Hf(N(CH$_3$)$_2$)3(SiCl$_3$) + HN(CH$_3$)$_2$ product channel of the gas-phase Hf(N(CH$_3$)$_2$)4 + SiHCl$_3$ reaction by r²SCAN-D4//ωB97X-D3(BJ) (remark: not checked against measurements) => Δ$_r$H(298 K) 45.6 kJ mol⁻¹
product complex (PC) of the gas-phase ligand-exchange reaction HfI$_4$ + Al(N(CH$_3$)$_2$)3 ⟶ Hf(N(CH$_3$)$_2$)I3 + Al(N(CH$_3$)$_2$)2I, spin singlet by ωB97X-D3(BJ) => molar entropy at 298 K and 1 bar referenced to the isolated reactants -207.4 J/(mol K), Hf···N separation in the additional bonding contact between the reactants 2.24 Å, Mayer bond order of the extra hafnium–nitrogen bond connecting the two reactant fragments 0.67, Hirshfeld charge of the first reactant fragment -0.12 e
MgCl2(10-14), ligand transfer Cl* + SiI(CH3)3 → I* + SiCl(CH3)3, which hands I to a top Mg atom (originally bonded to 5 Cl), 1.56 nm² cell by r²SCAN+rVV10 (remark: this method missed its lab check on barriers) => intrinsic activation energy (relative to the adsorbed reactant) 1.19 eV, TS energy relative to separated reactants 0.56 eV, energy barrier of the back reaction from the adsorbed products 0.56 eV
amorphous Al$_2$O$_3$ on an amorphous InGaZn$_4$O$_7$ substrate, added In atom (bonded to 4 O at 2.01 to 2.09 Å; 0.9 Å into the amorphous Al2O3 from the interface) at In on Al's site (charge 0; 0.9 Å into the amorphous Al2O3 from the interface) in a stack by r²SCAN ΔSCF on HSE06 geometries (remark: atoms' shifts narrowly missed their lab check; one small model of the interface; includes this model's interface dipole) => In 3d CLS vs. mean BE inside defect-free a-InGaZn$_4$O$_7$ 0.17 eV
initially bare Si(100), with buckled dimers (p(2×2)), after adding 13.5 F per nm², one impact of a neutral 15 eV Ar atom, incident along the normal, on a line that passes 0.72 Å from F 1.0 Å above the top and 1.81 Å from Si 0.2 Å below the top, slab at 0 K, depths below the host's highest atom, negative above it by r²SCAN molecular dynamics (remark: one trajectory, not a mean) => rise in potential energy 320.1 fs into the simulation 6.25 eV
V_O + 2 H near the a-La$_2$O$_3$/a-SiO$_2$ interface, at a depth of 1.6 Å in amorphous SiO$_2$ from interface 1 by HSE06 (remark: one site in one model; shallow levels aren't counted; the passivant doesn't stay bonded at the defect; the defect moves or rebonds away from this site; its depth differs with its charge) => most stable defect charge state with the Fermi energy at the amorphous La$_2$O$_3$ valence-band edge 4 e, thermodynamically stable charge state for E$_F$ at the a-La$_2$O$_3$ CBM 0.00 e
layered hexagonal (held flat) Al0.67Sc0.33N with C on 2.08% of the anion sites and O on 2.08% of the anion sites, fully relaxed, single Al$_{32}$Sc$_{16}$CN$_{46}$O SQS by r²SCAN+rVV10 => ECN(Al) 4.5, mean bond length at Al sites 1.972 Å, ECN(Sc) 4.8, mean bond length at Sc sites 2.111 Å, ECN(N) 4.5, mean bond length at N sites 2.011 Å
a single Pd adatom at a B step (with a triangular microfacet) of Ti(0001) by RPBE (remark: the same calculation in r2SCAN+rVV10 missed its lab check on metal adatoms) => adatom binding energy at the foot of the step, relative to the free atom (negative if bound) -4.467 eV